Relaxed structures from a DFT study of these cases:
- a 2-atom Rh cluster on α-cristobalite SiO2(101) with 2.4 OSiMe3 and 2.4 OH per nm²
- a single Rh adatom on α-cristobalite SiO2(101) with 2.4 OSiMe3 and 2.4 OH per nm²
- a 3-atom Rh cluster on α-cristobalite SiO2(101) with 2.4 OSiMe3 and 2.4 OH per nm²
- a 4-atom Rh cluster on α-cristobalite SiO2(101) with 2.4 OSiMe3 and 2.4 OH per nm²
- a 5-atom Rh cluster on α-cristobalite SiO2(101) with 2.4 OSiMe3 and 2.4 OH per nm²
- a 6-atom Rh cluster on α-cristobalite SiO2(101) with 2.4 OSiMe3 and 2.4 OH per nm²

They can include metastable forms and reference structures, such as a clean host or a free molecule. Learned potentials proposed many of the starting structures, and made any amorphous part.

A slab (C12H48O64Rh4Si36, net moment 2 μB), relaxed in r2SCAN+rVV10 with the first 40 atoms held:
164
Lattice="12.8567 0 0 -2.0524 12.6918 0 0 0 30.6" pbc="T T F"
H 7.08 2.814 2
H 3.353 5.987 2
H -0.375 9.16 2
H 8.755 12.333 2
H 1.73 0.184 2.474
H 10.859 3.357 2.474
H 7.132 6.53 2.474
H 3.405 9.703 2.474
O 5.86 1.102 3.332
O 2.133 4.275 3.332
O 11.262 7.448 3.332
O 7.535 10.621 3.332
Si 6.589 2.542 3.355
Si 2.862 5.715 3.355
Si -0.866 8.888 3.355
Si 8.264 12.061 3.355
Si 2.254 0.294 3.843
O 9.266 0.518 3.774
Si 11.383 3.467 3.843
O 5.539 3.691 3.774
Si 7.656 6.64 3.843
O 1.812 6.864 3.774
Si 3.929 9.813 3.843
O 10.942 10.037 3.774
O 0 2.816 3.898
O 9.129 5.989 3.898
O 5.402 9.162 3.898
O 1.675 12.335 3.898
Si 5.232 0.017 4.345
O 2.383 1.84 4.29
Si 1.505 3.19 4.345
O 11.512 5.013 4.29
Si 10.634 6.363 4.345
O 7.785 8.186 4.29
Si 6.907 9.536 4.345
O 4.058 11.358 4.29
O 7.806 2.577 4.414
O 4.078 5.75 4.414
O 0.351 8.923 4.414
O 9.48 12.096 4.414
Si 9.101 1.723 4.832
Si 1.652 8.073 4.832
Si 10.778 11.236 4.85
O 10.412 2.664 4.867
Si 5.378 4.883 4.855
O 6.674 5.85 4.867
O 2.958 9.021 4.865
O -0.773 12.191 4.866
O 5.257 0.644 5.841
O 1.497 3.827 5.835
O 10.689 6.996 5.83
O 6.946 10.14 5.854
O 8.844 1.119 6.301
O 5.221 4.237 6.33
O 1.457 7.489 6.316
O 10.584 10.642 6.338
O 9.524 5.078 7.133
Si 4.835 0.221 7.341
O 0.466 1.888 7.25
Si 1.073 3.384 7.33
Si 10.2 6.54 7.304
O 5.833 8.276 7.306
O 2.139 11.43 7.26
Si 6.526 9.736 7.359
O 11.073 0.55 7.567
Si 9.598 1.185 7.721
Si 5.863 4.285 7.82
O 3.619 6.943 7.766
Si 2.116 7.532 7.781
O 9.118 7.609 7.843
O -0.1 10.13 7.773
Si -1.616 10.684 7.815
O 7.363 3.692 7.869
O 5.434 10.774 7.947
O 3.734 1.234 7.952
O -0.043 4.368 7.962
Si 12.512 0.885 8.229
O 6.122 0.266 8.319
O 9.734 2.698 8.268
O 2.37 3.464 8.279
Si 8.892 4.091 8.26
O 5.939 5.83 8.286
O 11.455 6.555 8.32
Si 5.124 7.201 8.269
Si 1.394 10.438 8.304
O 2.199 9.036 8.381
O 7.774 9.76 8.378
O -1.566 12.201 8.387
O 1.214 6.598 8.711
O 8.733 0.312 8.76
O 4.929 3.422 8.816
O 10.369 9.756 8.799
Si 5.34 12.111 8.847
Si 3.561 2.559 8.877
Si -0.135 5.717 8.859
Si 9.029 8.853 8.869
O 9.09 4.904 9.624
O 12.342 1.509 9.713
H 11.896 2.357 9.805
O 5.166 7.714 9.841
O 1.433 11.063 9.803
H 1.014 11.917 9.943
H 4.828 8.594 10.04
O 3.185 2.115 10.369
O -0.236 5.398 10.434
O 8.836 8.377 10.382
O 5.181 11.734 10.412
H 8.687 4.66 10.49
H 0.408 8.565 10.504
H 6.776 2.233 10.62
H 5.307 1.317 10.865
H 6.261 4.975 10.851
H 2.662 7.015 10.972
H -1.236 8.171 10.992
C 6.261 1.558 11.331
C -0.19 8.127 11.305
H 9.233 1.593 11.36
H 2.585 5.305 11.382
H 6.583 9.775 11.46
Rh 6.183 6.517 11.595
Si 7.307 0.065 11.721
H 0.611 3.359 11.665
C 2.231 6.297 11.672
Si 0.358 6.379 11.658
Si 8.162 7.839 11.783
H 9.859 0.025 11.875
H 0.279 1.641 11.858
C 9.033 0.719 12.043
Si 2.715 2.046 11.962
H 0.209 12.299 12.047
Rh 6.968 3.903 12.062
C 0.92 2.454 12.192
H -0.067 8.77 12.181
C 6.729 9.018 12.235
H 6.047 2.06 12.299
H 4.378 3.871 12.341
H 1.928 12.607 12.31
H 5.741 8.54 12.405
C 2.977 0.286 12.519
Rh 9.242 3.088 12.682
Rh 8.521 5.729 12.708
H 2.629 6.511 12.668
H 10.416 8.372 12.773
H 3.683 11.295 12.942
C 3.739 3.244 12.973
H 9.053 1.017 13.114
C 6.684 5.466 13.128
H 11.499 5.407 13.155
C 9.48 7.968 13.155
H 6.956 9.509 13.184
C 4.603 11.829 13.189
H 0.745 2.613 13.261
C -0.323 5.742 13.263
H 3.094 3.915 13.545
H 2.816 0.214 13.599
H 9.516 4.502 13.571
H 0.254 4.894 13.636
H 5.325 11.096 13.551
H 4.388 2.731 13.687
H 9.782 7.009 13.664
H -0.296 6.523 14.028
H 9.113 8.587 13.975
H 4.387 12.518 14.009
H 6.216 5.489 14.122

A slab (C12H48O64Rh5Si36, net moment 3 μB), relaxed in r2SCAN+rVV10 with the first 40 atoms held:
165
Lattice="12.8567 0 0 -2.0524 12.6918 0 0 0 30.6" pbc="T T F"
H 7.08 2.814 2
H 3.353 5.987 2
H -0.375 9.16 2
H 8.755 12.333 2
H 1.73 0.184 2.474
H 10.859 3.357 2.474
H 7.132 6.53 2.474
H 3.405 9.703 2.474
O 5.86 1.102 3.332
O 2.133 4.275 3.332
O 11.262 7.448 3.332
O 7.535 10.621 3.332
Si 6.589 2.542 3.355
Si 2.862 5.715 3.355
Si -0.866 8.888 3.355
Si 8.264 12.061 3.355
Si 2.254 0.294 3.843
O 9.266 0.518 3.774
Si 11.383 3.467 3.843
O 5.539 3.691 3.774
Si 7.656 6.64 3.843
O 1.812 6.864 3.774
Si 3.929 9.813 3.843
O 10.942 10.037 3.774
O 0 2.816 3.898
O 9.129 5.989 3.898
O 5.402 9.162 3.898
O 1.675 12.335 3.898
Si 5.232 0.017 4.345
O 2.383 1.84 4.29
Si 1.505 3.19 4.345
O 11.512 5.013 4.29
Si 10.634 6.363 4.345
O 7.785 8.186 4.29
Si 6.907 9.536 4.345
O 4.058 11.358 4.29
O 7.806 2.577 4.414
O 4.078 5.75 4.414
O 0.351 8.923 4.414
O 9.48 12.096 4.414
Si 9.101 1.726 4.831
Si 5.376 4.89 4.844
Si 1.656 8.063 4.845
Si 10.778 11.236 4.85
O 10.411 2.672 4.869
O 6.682 5.843 4.862
O 2.95 9.03 4.864
O -0.775 12.191 4.868
O 5.257 0.669 5.821
O 1.507 3.826 5.839
O 10.707 7.018 5.818
O 6.895 10.104 5.879
O 8.873 1.139 6.312
O 5.182 4.234 6.299
O 1.522 7.426 6.319
O 10.572 10.647 6.342
O 9.552 5.136 7.202
Si 4.818 0.279 7.322
O 0.458 1.936 7.29
Si 1.086 3.423 7.344
Si 10.23 6.601 7.294
O 2.147 11.48 7.273
Si 6.531 9.748 7.422
O 5.899 8.285 7.535
O 11.087 0.597 7.626
Si 9.611 1.224 7.737
O 7.377 3.708 7.705
O -0.099 10.143 7.742
Si 5.869 4.329 7.759
Si 2.188 7.522 7.794
O 9.131 7.645 7.836
Si -1.604 10.707 7.808
O 3.703 1.3 7.874
O -0.028 4.435 7.95
O 3.677 6.939 7.885
O 5.461 10.83 8.031
Si 8.854 4.094 8.216
O 6.013 5.874 8.189
O 6.124 0.354 8.269
Si 12.538 0.912 8.269
O 9.736 2.744 8.292
O 2.353 3.501 8.332
O 11.473 6.632 8.318
O 2.202 9.062 8.279
Si 1.398 10.453 8.266
O 7.848 9.863 8.368
O -1.562 12.218 8.382
Si 5.103 7.313 8.623
O 4.958 3.429 8.741
O 8.734 0.376 8.78
Si 3.584 2.593 8.847
Si -0.113 5.781 8.847
O 1.232 6.652 8.759
O 10.412 9.771 8.824
Si 9.05 8.897 8.855
Si 5.316 12.214 8.864
H 4.541 9.514 9.335
O 8.928 4.748 9.737
O 4.599 8.628 9.722
O 1.434 11.15 9.731
O 12.406 1.507 9.774
H 8.807 5.706 9.82
H 12.029 2.388 9.869
H 6.939 2.227 10.28
O 8.858 8.285 10.34
O 3.317 2.113 10.353
O -0.33 5.446 10.413
O 5.078 11.951 10.439
Rh 5.916 6.091 10.461
H 1.017 10.695 10.466
H 0.788 8.385 10.621
H -0.984 8.495 10.589
H 5.384 1.69 10.94
H 7.867 11.122 10.928
Rh 7.138 4.086 10.963
H 9.653 0.958 11.133
C 6.422 1.855 11.207
C -0.124 8.218 11.202
H 6.334 10.371 11.253
H 0.961 3.666 11.373
Rh 5.827 8.374 11.389
H -0.3 12.488 11.505
H 2.202 5.741 11.615
C 7.378 10.432 11.622
Si 7.319 0.317 11.718
Si -0.117 6.429 11.737
Rh 4.704 4.429 11.788
Rh 3.847 6.684 11.772
Si 8.354 8.862 11.819
Si 2.742 2.009 11.895
H 0.301 2.145 11.964
C 9.064 0.908 12.051
H 6.468 2.602 12.061
C 1.106 2.869 12.1
H -0.099 8.872 12.078
H 1.361 12.32 12.098
C 2.484 0.188 12.217
H 10.486 10.071 12.157
H 8.986 1.93 12.438
C 1.586 6.147 12.482
H 10.409 6.088 12.492
H 7.329 10.906 12.604
C 9.903 9.353 12.741
H 9.623 0.321 12.778
C 11.401 5.938 12.927
H 7.699 6.672 12.901
H 1.961 7.106 12.881
H 6.189 7.575 12.89
C 7.366 7.712 12.919
H 10.545 8.503 12.967
H 3.445 11.971 13.018
H 1.012 3.294 13.101
H 11.499 4.872 13.15
H 2.104 0.019 13.229
C 3.945 2.58 13.23
C 4.506 12.162 13.188
H 1.622 5.41 13.282
H 4.736 1.843 13.383
H 4.46 3.604 13.378
H 4.983 11.197 13.376
H 9.634 9.828 13.688
H 11.452 6.485 13.87
H 7.464 8.108 13.937
H 6.656 0.077 14.091
H 3.327 2.575 14.137

A slab (C12H48O64Rh5Si36, net moment 1 μB), relaxed in r2SCAN+rVV10 with the first 40 atoms held:
165
Lattice="12.8567 0 0 -2.0524 12.6918 0 0 0 30.6" pbc="T T F"
H 7.08 2.814 2
H 3.353 5.987 2
H -0.375 9.16 2
H 8.755 12.333 2
H 1.73 0.184 2.474
H 10.859 3.357 2.474
H 7.132 6.53 2.474
H 3.405 9.703 2.474
O 5.86 1.102 3.332
O 2.133 4.275 3.332
O 11.262 7.448 3.332
O 7.535 10.621 3.332
Si 6.589 2.542 3.355
Si 2.862 5.715 3.355
Si -0.866 8.888 3.355
Si 8.264 12.061 3.355
Si 2.254 0.294 3.843
O 9.266 0.518 3.774
Si 11.383 3.467 3.843
O 5.539 3.691 3.774
Si 7.656 6.64 3.843
O 1.812 6.864 3.774
Si 3.929 9.813 3.843
O 10.942 10.037 3.774
O 0 2.816 3.898
O 9.129 5.989 3.898
O 5.402 9.162 3.898
O 1.675 12.335 3.898
Si 5.232 0.017 4.345
O 2.383 1.84 4.29
Si 1.505 3.19 4.345
O 11.512 5.013 4.29
Si 10.634 6.363 4.345
O 7.785 8.186 4.29
Si 6.907 9.536 4.345
O 4.058 11.358 4.29
O 7.806 2.577 4.414
O 4.078 5.75 4.414
O 0.351 8.923 4.414
O 9.48 12.096 4.414
Si 9.102 1.726 4.833
Si 5.372 4.884 4.844
Si 1.647 8.067 4.84
O 10.413 2.669 4.866
O 6.678 5.838 4.868
O 2.956 9.014 4.867
Si 10.778 11.236 4.859
O -0.772 12.189 4.865
O 5.302 0.655 5.824
O 1.563 3.805 5.843
O 6.986 10.177 5.835
O 10.636 6.956 5.856
O 8.85 1.162 6.315
O 5.137 4.228 6.301
O 1.398 7.493 6.325
O 10.604 10.656 6.362
O 5.809 8.271 7.093
O 2.03 11.457 7.15
O 0.397 1.929 7.232
Si 4.79 0.222 7.284
Si 1.071 3.394 7.324
O 9.475 5.119 7.326
Si 6.477 9.736 7.306
Si 10.173 6.577 7.363
O 11.024 0.609 7.668
O 3.566 6.953 7.703
Si 9.541 1.228 7.766
O 3.69 1.283 7.795
O 7.277 3.712 7.785
Si 5.783 4.318 7.778
O -0.024 4.458 7.846
Si 2.076 7.555 7.787
O 5.372 10.799 7.829
O 9.116 7.653 7.929
O -0.163 10.167 7.94
Si -1.681 10.733 7.876
Si 5.081 7.272 8.135
O 5.885 5.877 8.195
O 6.013 0.226 8.333
Si 12.483 0.95 8.269
Si 8.749 4.091 8.348
O 2.182 9.082 8.321
Si 1.383 10.47 8.257
O 9.637 2.731 8.363
O 2.291 3.411 8.384
O 11.451 6.605 8.354
O 7.665 9.738 8.396
O -1.603 12.261 8.41
O 8.644 0.322 8.739
Si 3.558 2.515 8.836
O 4.872 3.461 8.803
Si -0.136 5.734 8.835
O 1.19 6.659 8.782
Si 5.274 12.088 8.794
O 10.252 9.851 8.858
Si 8.938 8.899 8.952
O 5.154 8.077 9.557
O 12.397 1.605 9.747
O 1.589 11.24 9.712
H 11.977 2.466 9.845
H 1.12 12.079 9.834
O 8.689 4.678 9.856
H 7.919 5.225 10.119
H 4.329 8.242 10.127
O 3.336 1.857 10.293
O -0.309 5.212 10.35
O 5.139 11.695 10.349
O 8.728 8.406 10.463
H 7.328 2.129 10.653
H 0.282 8.129 10.803
H 5.688 1.601 11.034
Rh 6.291 6.987 10.967
H 11.376 8.109 11.099
H 3.731 4.624 11.251
C 6.713 1.622 11.402
Rh 2.988 11.145 11.433
H 0.789 3.251 11.457
C -0.517 7.813 11.512
H 9.546 1.114 11.626
H 7.778 12.066 11.616
H 2.155 6.115 11.676
H 6.342 9.913 11.703
Si 5.348 12.618 11.734
Si -0.241 5.998 11.817
H 0.759 1.563 11.95
Si 3.07 2.346 11.872
H 5.111 3.726 11.883
C 4.051 3.921 12.049
Rh 4.068 6.614 11.965
Rh 3.218 8.722 11.993
Rh 1.062 9.593 12.047
C 9.227 0.164 12.063
C 1.244 2.524 12.13
H 6.79 5.823 12.071
Si 8.176 8.268 12.057
H 6.748 2.233 12.309
H 10.409 5.085 12.343
H 8.529 5.783 12.375
C 1.474 5.896 12.546
C 7.712 6.491 12.52
H -0.399 8.318 12.512
H 3.69 0.044 12.617
C 6.928 9.56 12.553
H 10.17 9.571 12.849
C 11.358 5.143 12.879
H 3.933 4.387 13.036
H 1.709 4.927 12.973
H 3.335 11.034 13.046
H 9.454 0.196 13.131
C 3.686 1.059 13.055
H 11.682 4.12 13.084
H 7.389 10.408 13.066
C 4.402 11.688 13.063
H 1.035 2.816 13.162
H 10.374 7.852 13.228
C 9.648 8.66 13.158
H 6.223 9.078 13.236
H 1.59 6.675 13.305
H 4.699 1.269 13.394
H 5.034 10.931 13.524
H 7.447 6.503 13.582
H 11.192 5.644 13.834
H 4.096 12.394 13.842
H 3.037 1.02 13.934
H 9.256 8.835 14.165

A slab (C12H48O64Rh5Si36, net moment 1 μB), relaxed in r2SCAN+rVV10 with the first 40 atoms held:
165
Lattice="12.8567 0 0 -2.0524 12.6918 0 0 0 30.6" pbc="T T F"
H 7.08 2.814 2
H 3.353 5.987 2
H -0.375 9.16 2
H 8.755 12.333 2
H 1.73 0.184 2.474
H 10.859 3.357 2.474
H 7.132 6.53 2.474
H 3.405 9.703 2.474
O 5.86 1.102 3.332
O 2.133 4.275 3.332
O 11.262 7.448 3.332
O 7.535 10.621 3.332
Si 6.589 2.542 3.355
Si 2.862 5.715 3.355
Si -0.866 8.888 3.355
Si 8.264 12.061 3.355
Si 2.254 0.294 3.843
O 9.266 0.518 3.774
Si 11.383 3.467 3.843
O 5.539 3.691 3.774
Si 7.656 6.64 3.843
O 1.812 6.864 3.774
Si 3.929 9.813 3.843
O 10.942 10.037 3.774
O 0 2.816 3.898
O 9.129 5.989 3.898
O 5.402 9.162 3.898
O 1.675 12.335 3.898
Si 5.232 0.017 4.345
O 2.383 1.84 4.29
Si 1.505 3.19 4.345
O 11.512 5.013 4.29
Si 10.634 6.363 4.345
O 7.785 8.186 4.29
Si 6.907 9.536 4.345
O 4.058 11.358 4.29
O 7.806 2.577 4.414
O 4.078 5.75 4.414
O 0.351 8.923 4.414
O 9.48 12.096 4.414
Si 9.101 1.718 4.831
Si 5.378 4.892 4.848
Si 1.649 8.066 4.845
Si 10.78 11.238 4.849
O 10.408 2.669 4.865
O 6.678 5.852 4.867
O 2.956 9.016 4.868
O -0.773 12.193 4.864
O 5.289 0.644 5.835
O 1.565 3.806 5.842
O 10.639 7.033 5.824
O 6.881 10.16 5.838
O 8.878 1.061 6.281
O 5.2 4.306 6.342
O 1.462 7.468 6.335
O 10.607 10.642 6.338
O 9.613 5.107 7.191
Si 4.89 0.201 7.334
O 0.504 1.893 7.265
Si 1.155 3.367 7.342
Si 10.238 6.587 7.332
O 2.226 11.397 7.263
O 5.92 8.251 7.365
Si 6.541 9.751 7.36
O 11.136 0.511 7.573
Si 9.654 1.139 7.689
O 7.43 3.734 7.678
O 3.661 6.922 7.72
O -0.035 10.124 7.709
Si 5.922 4.288 7.789
Si 2.15 7.501 7.793
Si -1.544 10.694 7.793
O 3.767 1.202 7.917
O 0.049 4.392 7.917
O 9.175 7.603 8.007
O 5.448 10.744 8.024
Si 12.566 0.874 8.242
O 9.802 2.67 8.162
Si 8.942 4.047 8.226
O 7.883 9.86 8.231
O 6.175 0.279 8.308
O 2.437 3.413 8.325
O 11.564 6.62 8.254
Si 5.134 7.205 8.307
Si 1.447 10.413 8.286
O 5.955 5.814 8.399
O 2.245 9.007 8.381
O -1.477 12.207 8.367
O 8.789 0.285 8.745
O 5.043 3.363 8.776
Si -0.09 5.718 8.825
O 1.281 6.583 8.794
O 10.461 9.773 8.8
Si 3.666 2.511 8.871
Si 9.065 8.967 8.879
Si 5.373 12.123 8.878
O 12.405 1.474 9.738
O 8.946 4.624 9.704
O 5.043 7.796 9.843
O 1.445 11.018 9.79
H 11.906 2.287 9.885
H 4.582 8.638 9.944
H 1.101 11.905 9.926
O 3.426 2.032 10.373
O -0.399 5.277 10.351
O 8.716 8.754 10.423
O 5.185 11.811 10.449
Rh 7.018 5.061 10.532
H 8.09 2.232 10.866
H -0.106 8.33 10.945
H 10.117 0.335 11.137
H 6.356 1.948 11.19
H 7.978 6.174 11.166
Rh 10.216 4.634 11.344
H 11.06 7.899 11.255
H 5.663 5.35 11.404
H 6.128 9.999 11.413
C 7.37 1.76 11.547
H 2.159 6.577 11.494
C -0.78 7.817 11.64
H 0.953 3.222 11.659
Si -0.234 6.053 11.833
Rh 6.096 7.124 11.848
Si 5.718 12.652 11.792
H 0.611 1.524 11.932
Si 8.035 8.387 11.867
Si 3.05 1.928 11.982
C 7.567 12.541 11.98
H 7.953 11.523 12.057
H 0.487 12.196 12.13
H 2.23 12.457 12.098
C 1.257 2.347 12.237
C 6.424 9.344 12.228
C 1.579 6.082 12.278
Rh 8.101 4.026 12.405
H 1.996 5.086 12.429
C 3.34 0.158 12.485
H 4.114 4.104 12.546
H 5.463 8.75 12.483
H 7.466 2.187 12.59
H -0.725 8.352 12.591
H 10.814 4.131 12.812
Rh 8.604 6.39 12.822
H 9.919 0.389 12.884
H 10.013 9.507 12.854
H 5.178 2.776 12.969
C 4.132 3.09 12.954
C 11.665 4.985 13.034
H 4.265 11.081 13.074
H 1.732 6.646 13.203
H 6.54 9.907 13.155
H 1.075 2.555 13.295
C 9.238 8.858 13.266
C 4.785 12.017 13.282
H -0.497 4.255 13.466
H 3.367 0.067 13.574
H 6.092 0.053 13.609
C 6.771 6.618 13.653
H 9.782 8.023 13.75
H 11.264 5.575 13.863
H 3.786 3.141 13.991
H 6.343 5.677 14.018
H 8.697 9.376 14.06
H 5.46 11.843 14.124
H 6.684 7.421 14.399

A slab (C12H48O64Rh5Si36, net moment 1 μB), relaxed in r2SCAN+rVV10 with the first 40 atoms held:
165
Lattice="12.8567 0 0 -2.0524 12.6918 0 0 0 30.6" pbc="T T F"
H 7.08 2.814 2
H 3.353 5.987 2
H -0.375 9.16 2
H 8.755 12.333 2
H 1.73 0.184 2.474
H 10.859 3.357 2.474
H 7.132 6.53 2.474
H 3.405 9.703 2.474
O 5.86 1.102 3.332
O 2.133 4.275 3.332
O 11.262 7.448 3.332
O 7.535 10.621 3.332
Si 6.589 2.542 3.355
Si 2.862 5.715 3.355
Si -0.866 8.888 3.355
Si 8.264 12.061 3.355
Si 2.254 0.294 3.843
O 9.266 0.518 3.774
Si 11.383 3.467 3.843
O 5.539 3.691 3.774
Si 7.656 6.64 3.843
O 1.812 6.864 3.774
Si 3.929 9.813 3.843
O 10.942 10.037 3.774
O 0 2.816 3.898
O 9.129 5.989 3.898
O 5.402 9.162 3.898
O 1.675 12.335 3.898
Si 5.232 0.017 4.345
O 2.383 1.84 4.29
Si 1.505 3.19 4.345
O 11.512 5.013 4.29
Si 10.634 6.363 4.345
O 7.785 8.186 4.29
Si 6.907 9.536 4.345
O 4.058 11.358 4.29
O 7.806 2.577 4.414
O 4.078 5.75 4.414
O 0.351 8.923 4.414
O 9.48 12.096 4.414
Si 9.101 1.721 4.846
Si 5.372 4.888 4.849
Si 1.648 8.075 4.824
O 10.41 2.671 4.868
O 6.681 5.839 4.867
O 2.96 9.013 4.865
Si 10.778 11.236 4.856
O -0.773 12.189 4.864
O 5.307 0.637 5.83
O 7.002 10.153 5.838
O 1.513 3.792 5.864
O 10.683 6.946 5.852
O 8.872 1.154 6.339
O 5.128 4.284 6.322
O 1.381 7.502 6.298
O 10.587 10.656 6.353
O 5.936 8.211 7.215
O 2.071 11.4 7.153
Si 4.791 0.178 7.287
O 0.363 1.919 7.26
Si 6.536 9.707 7.316
Si 1.077 3.367 7.369
O 9.586 5.1 7.376
Si 10.262 6.573 7.363
O 3.64 6.995 7.531
O 7.31 3.802 7.691
Si 2.143 7.553 7.709
O 11.007 0.594 7.779
O 3.678 1.218 7.795
Si 9.508 1.176 7.82
Si 5.776 4.306 7.803
O -0.136 10.127 7.836
Si -1.638 10.717 7.846
O 5.38 10.724 7.806
O 9.173 7.643 7.872
O 0.001 4.397 8.019
Si 5.089 7.242 8.193
O 6.022 0.173 8.332
Si 12.497 0.925 8.314
Si 8.761 4.087 8.319
O 11.547 6.62 8.341
O 2.203 9.046 8.336
Si 1.388 10.445 8.274
O 9.57 2.686 8.434
O 2.328 3.353 8.39
O 5.846 5.832 8.353
O 7.741 9.771 8.385
O -1.578 12.239 8.398
O 1.332 6.59 8.695
O 8.606 0.246 8.778
O 4.922 3.334 8.755
O 10.317 9.828 8.841
Si 5.241 11.988 8.804
Si 3.578 2.437 8.867
Si -0.043 5.768 8.881
Si 9.003 8.887 8.895
O 4.959 7.904 9.68
O 1.52 11.103 9.748
O 12.481 1.562 9.808
H 4.572 8.782 9.78
H 12.058 2.417 9.929
O 8.71 4.685 9.866
H 1.159 11.983 9.91
H 8.172 5.468 10.107
H -0.06 8.596 10.141
O 3.353 1.744 10.296
O 5.052 11.418 10.297
O 8.768 8.306 10.364
H 6.622 1.556 10.483
O -0.141 5.537 10.477
H 2.529 7.303 10.772
Rh 7.68 3.051 10.855
H 11.323 8.219 11.014
H 1.185 0.019 11.053
Rh 4.39 5.9 11.146
C -0.45 8.288 11.113
H 0.986 3.581 11.291
H 6.326 9.595 11.426
C 6.57 1.231 11.576
Si 0.299 6.67 11.638
C 2.16 6.946 11.741
H 9.419 0.565 11.757
H 5.529 1.383 11.835
H -0.219 9.089 11.819
Si 5.165 12.192 11.769
C 1.818 0.186 11.926
Si 2.723 1.835 11.858
Rh 6.102 4.343 11.895
H 7.568 11.515 11.918
Si 8.398 8.381 11.98
H 9.613 10.582 12
H 0.47 12.044 12.008
H 2.673 5.996 12.09
C 1.468 3.206 12.191
Rh 6.566 6.631 12.246
C 6.96 12.359 12.235
H 7.186 1.878 12.283
H 9.585 6.23 12.338
C 6.634 9.002 12.289
Rh 3.838 3.86 12.497
H 2.362 7.716 12.491
H 5.749 8.323 12.473
H 3.039 11.303 12.565
H 1.86 4.108 12.734
C 9.51 9.727 12.673
H 1.176 0.142 12.81
H 0.707 2.808 12.872
C 8.857 6.811 12.905
H 10.513 9.339 12.858
C 4.066 11.258 12.939
H 4.341 10.207 13.027
H 11.572 5.549 13.176
H 8.056 6.056 13.212
H 6.68 9.64 13.173
C -0.34 6.084 13.283
H 7.088 12.481 13.314
H 4.456 0.912 13.476
C 3.726 1.72 13.502
H 9.121 10.095 13.626
H 0.364 5.42 13.784
H 4.277 2.604 13.931
H -0.515 6.939 13.941
H 9.296 7.097 13.867
H 4.082 11.698 13.939
H 2.963 1.474 14.249
